Computed values

| compound | symmetry | theory | result | experiment |
|---|---|---|---|---|
| Ca3BiMn4O12 | Pm | r2SCAN+U | μ0M 0.70 T; electron spin polarisation at εF 100 % | - |
| V₁₀Ge₆B | P3̄1m | r2SCAN meta-GGA | μ0M 0.020 T; electron spin polarisation at εF 17 % | - |
| Ac2MgIrO6 | P21/c | r2SCAN meta-GGA | μ0M 0.090 T; electron spin polarisation at εF -100 % | - |
| sodium magnesium fluoride Na₃MgF₆ | R3̄ | r2SCAN meta-GGA | μ0M 0.087 T; electron spin polarisation at εF -100 % | - |
| Ca₆PN₂ | C2/m | r2SCAN meta-GGA | μ0M 0.053 T; electron spin polarisation at εF 26 % | - |
| K2NaPbF8 | P2/m | r2SCAN meta-GGA | μ0M 0.060 T | - |
| Y₆C₃S | P2₁/m | r2SCAN meta-GGA | μ0M 0.008 T; electron spin polarisation at εF -27 % | - |
| thallium strontium iron chloride TlSrFeCl₅ | C2/c | r2SCAN+U+rVV10 | μ0M 0.19 T | - |
| iron palladium selenide FePdSe₄ | C2/m | r2SCAN+rVV10 | μ0M 0.23 T; electron spin polarisation at εF 16 % | - |
| Eu2SiO4 | P21/c | r2SCAN meta-GGA | μ0M 1.68 T | Eu2SiO4 (orthorhombic, Pnma): saturation moment per atom = 1.86 μB (single crystal, 0 K) |
| Sc₁₂FeAl₃ intermetallic | Cmmm | r2SCAN meta-GGA | μ0M 0.066 T; electron spin polarisation at εF 0.0 % | - |
| rubidium manganese thorium selenide RbMnThSe₃ | Cmcm | r2SCAN+rVV10 | μ0M 0.27 T; electron spin polarisation at εF -100 % | - |
| cesium strontium cerium oxide Cs₃Sr₂CeO₆ | C2/m | r2SCAN meta-GGA | μ0M 0.047 T; electron spin polarisation at εF -100 % | - |
| Fe₃Rh intermetallic | P4/mmm | r2SCAN meta-GGA | μ0M 2.22 T; electron spin polarisation at εF -35 % | Fe0.75Rh0.25 (alloy): saturation moment per atom = 2.39 μB (0 K) |
| strontium titanium vanadium oxide SrTiVO₅ | C2/c | r2SCAN+U | μ0M 0.11 T | - |
| Mg2InUS6 | R3 | r2SCAN meta-GGA | μ0M 0.053 T | - |
| Zr₃Mn₂Cu intermetallic | P4/mmm | r2SCAN meta-GGA | μ0M 0.50 T; electron spin polarisation at εF -15 % | - |
| Mn3O5F | P2/m | r2SCAN+U | μ0M 1.32 T; electron spin polarisation at εF 100 % | - |
| rubidium europium bromide Rb₂EuBr₅ | Pnma | r2SCAN+rVV10 | μ0M 0.26 T | - |
| EuNiN | P42/mmc | r2SCAN meta-GGA | μ0M 1.50 T; electron spin polarisation at εF 91 % | - |
| Ba8Pd2Ag | C2/m | r2SCAN meta-GGA | μ0M 0.015 T; electron spin polarisation at εF 3 % | - |
| Th6Mn23-type Fe₂₃Yb₆ | Fm3̄m | r2SCAN meta-GGA | μ0M 1.60 T; electron spin polarisation at εF -79 % | - |
| MnCoIrGe | F-43m | r2SCAN meta-GGA | μ0M 1.12 T; electron spin polarisation at εF 83 % | - |
| ZrVZn4 | F-43m | r2SCAN meta-GGA | μ0M 0.36 T; electron spin polarisation at εF -33 % | - |
| rubidium sodium manganese bromide Rb₄NaMn₃Br₁₂ | Im3̄m | r2SCAN+U+rVV10 | μ0M 0.27 T; electron spin polarisation at εF 100 % | - |
| Fe₃Pt intermetallic | I4/mmm | r2SCAN meta-GGA | μ0M 2.07 T; electron spin polarisation at εF -60 % | Fe3Pt (Cu3Au (L1_2) type, ordered, Pm-3m): saturation moment per atom = 2.2 μB (extrapolated to 0 K, magnetization) |
| Sc₅Mg₄Al intermetallic | P4/mmm | r2SCAN meta-GGA | μ0M 0.019 T; electron spin polarisation at εF 0.0 % | - |
| FeNi₆Cu intermetallic | P6̄m2 | r2SCAN meta-GGA | μ0M 0.96 T; electron spin polarisation at εF -53 % | - |
| iron protactinium hafnium oxide Fe₂PaHfO₈ | I4̄m2 | r2SCAN+U | μ0M 0.69 T; electron spin polarisation at εF 100 % | - |
| rubidium plutonium vanadium selenide Rb₂Pu₂VSe₆ | C2/m | r2SCAN+rVV10 | μ0M 0.38 T | - |
| MnNi₅Zn₆ intermetallic | Immm | r2SCAN meta-GGA | μ0M 0.30 T; electron spin polarisation at εF -17 % | - |
| lanthanum copper oxide La₃CuO₆ | Cmc2₁ | r2SCAN meta-GGA | μ0M 0.15 T | - |